Compound & Symmetry & Case & Functional & V/N [Å³ per atom] \\
\hline
Sr$_{3}$PbCu$_{2}$O$_{6}$ & #2 & P-1 order with 44% unlike pairs & r2SCAN & 15 \\
Rb$_{3}$AgH$_{4}$ & #44 & - & PET-OMat-S (machine-learned potential) & 23 \\